First-principles data

DFT (PBEsol) gives scandium oxide(0001) in R-3c (7.2 Å film) a CBM depth below vacuum of 3.6 eV.

rev-vdW-DF2 predicts that a nanosheet of chromium thiophosphate in C2/m (2 layers) has a CBM depth below vacuum of 5.3 eV.

DFT (PBE) gives rutile titanium dioxide(100) (4.6 Å film) a CBM depth below vacuum of 4.8 eV. In experiments on TiO2 (rutile, P42/mnm), the electron affinity is 4 eV (single crystal, vacuum-reduced n-type, derived using Au work function 4.9 eV, Au Schottky barrier height).

DFT (PBE) gives Ga3AlAs2Sb2(11-20) in P3m1 (4.2 Å film) a CBM depth below vacuum of 3.7 eV.

rSCAN gives a nanosheet of boron nitride in Fmm2 (1 layer) a CBM depth below vacuum of 0.9 eV. In the lab, BN (cubic, F-43m) shows an electron affinity of -0.3 eV.

rev-vdW-DF2 gives a nanosheet of rhombohedral chromium tribromide (2 layers) a CBM depth below vacuum of 4.9 eV.

HSE06 hybrid DFT gives Pb3Sn2Se2Te3(010) in Imm2 (9.4 Å film) a CBM depth below vacuum of 3.6 eV.

HSE06@PBE predicts that B4N3P(010) in Cm (5.4 Å film) has a CBM depth below vacuum of 2.6 eV.

DFT (PBEsol) predicts that ordered Ge0.75Sn0.25(010) in P21/m (4.1 Å film, hydrogen-capped) has a CBM depth below vacuum of 2.9 eV.

HSE06 hybrid DFT predicts that tin monosulfide(010) in Pnma (8.1 Å film) has a CBM depth below vacuum of 3.8 eV. Experimentally, SnS (Pnma) has an electron affinity of 3.65 eV (single crystal, 300 K, XPS and IPES).

revTPSS predicts that a nanosheet of tin monoxide in Pmn21 (4 layers) has a CBM depth below vacuum of 3.5 eV. Experimentally, SnO (P4/nmm) has an electron affinity of 3.8 eV (printed film about 4 nm thick, UPS).

DFT-LDA gives a film, in (11-20) orientation, of ordered Cd0.5Hg0.5S (about 8 Å thick ({110} on the underlying cubic axes)) a CBM depth below vacuum of 5.0 eV.